DFT results

At the HISS level, interstitial F in amorphous In-Ga oxide (In:Ga = 1:5) (at a site where it rests at charge -1 as a fluoride ion, with F bonded to Ga at 1.98 Å, In at 2.23 Å, Fermi level at the conduction band minimum, against ½F2) (remark: a learned potential made the glass; not checked against measurements; one site in one model) shows a formation energy (charge -1) of -3.62 eV.
According to rev-vdW-DF2, CH3CHC(O)CHC adsorbed on Ru(0001) (remark: this method missed its lab check) has a formation energy (against CH4(g), H2O(g) and H2(g)) of 3.87 eV.